First-principles data

HISS gives a Ni-on-Al substitution in corundum (Al2O3) (net spin 1 μB at charge 0 and 2 μB at charge -1) (remark: this method missed its lab check) a transition level above valence band (0/-1) of 2.44 eV and a transition level below conduction band (0/-1) of 7.01 eV. HSE06-D3(BJ) on r2SCAN+rVV10 geometries gives a parallel bilayer of Bi2SeTe2 midway between AbCaB CaBcA and AbCaB AbCaB stacking (sites lettered from the bottom, anions in capitals) (remark: not checked against measurements; sensitive to the layer spacing, which this method didn't relax) an energy relative to AbCaB CaBcA stacking of 72.26 meV per unit cell.